DFT results

| Crystal | Space group | Method | Result |
|---|---|---|---|
| Sr6TeSe5 | C2/m | r2SCAN+rVV10 | mean Bader basin volume (Sr) 19.7 Å³; mean Bader basin volume (Te) 49.3 Å³; mean Bader basin volume (Se) 42.0 Å³ |
| monoclinic K2 O4 Tc1 | C2/m | r2SCAN shifted to the HSE06 gap | refractive index at 589 nm (nearly perpendicular to the ab plane) 1.79; refractive index at 589 nm (at 16° from a) 1.86; refractive index at 589 nm (at 16° from b) 1.87 |
| monoclinic Bi1 I1 O3 Te1 | P21/c | r2SCAN+rVV10 | hole density of states mass 6.1 m_e; effective density of valence states at 300 K 3.8e+20 per cm³; distance to the next valence band 0.00 eV |
| monoclinic Cu3 O6 Pd1 | P2/m | DFT-r2SCAN | net moment 0.24 μB per atom |
| monoclinic Ac2 Mo1 O6 Y1 | P21/c | r2SCAN+U | electrons per atom (filled shells, Mo 4d) 4.0; band centre from the valence band top (filled shells, Mo 4d) -2.57 eV; electrons per atom (filled shells, O 2p) 4.8; band centre from the valence band top (filled shells, O 2p) -3.26 eV |
| tetragonal Ag2 Li1 P1 S4 | I-42m | DFT-HSE06 | calculated least direct gap 2.92 eV; calculated band gap with spin-orbit coupling 2.77 eV |
| rhombohedral Bi1 Cl6 K1 Na2 | R3 | DFT-HSE06 | calculated band gap 5.09 eV |
| Rh5GaAl4 | P4/mmm | DFT-r2SCAN | mean Bader basin volume (Rh) 20.4 Å³; mean Bader basin volume (Ga) 10.7 Å³; mean Bader basin volume (Al) 5.0 Å³ |
| rhombohedral Cs1 Hf2 O12 P3 | R-3c | DFT-r2SCAN | distance to the next valence band 0.00 eV |
| hexagonal Ga1 Mn1 V1 | P63/mmc | DFT-r2SCAN | reflectance (450 nm) 47 %; reflectance (550 nm) 53 %; reflectance (633 nm) 53 %; reflectance (650 nm) 54 % |
| TaCoNi6 | P4/mmm | DFT-r2SCAN | net moment 0.00 μB per atom |
| monoclinic Cs2 Sb2 Sn2 Te1 | C2/m | r2SCAN+rVV10 | interband ε2 (0.5 eV) 7.9; interband ε2 (0.75 eV) 6.2; interband ε2 (1 eV) 7.9; interband ε2 (1.25 eV) 8.0; interband ε2 (1.5 eV) 9.0; interband ε2 (2 eV) 5.0 |
| orthorhombic Ir6 Mg1 Ta5 | Immm | DFT-r2SCAN | resistivity times mean free path along worst axis 103 ×10⁻¹⁶ Ω m² |
| half-Heusler HfCoAs | - | DFT-r2SCAN | distance to the next valence band 0.00 eV |
| monoclinic KCmW2O8 | C2/c | r2SCAN shifted to the HSE06 gap | refractive index at 589 nm (at 55° from c) 2.07; refractive index at 589 nm (at 14° from a) 2.10; refractive index at 589 nm (along b) 2.12 |
| La2Ir3CuSi4 | P-4m2 | DFT-HSE06 | calculated band gap 0.00 eV |